With N12, we obtain for ordered Hf2Fe2IrRhAl0.5In1.5 [Fmm2] a formation energy from the elements of -0.58 eV atom⁻¹.
Calculations on the (10-10) surface of AlTiSiN [P63mc] (9.8 Å film) with r2SCAN (remark: doubtful: the cells may differ in a second way, such as a distortion that only some of them made, so their differences needn't come from the stated change) yield a surface energy of 1.23 J/m².
Calculations on the (010) surface of ordered Hg0.75Zn0.25S [Cm] (slab thickness = 8.1 Å) with MACE-MPA-0 (machine-learned potential) yield a surface energy of 0.18 J/m².
Calculations on ordered Hf0.5Zr0.25Ti0.25N [P4/mmm] with r2SCAN yield an electronic density of states near the Fermi level (within about 0.4 eV) of 0.374 states/eV per atom.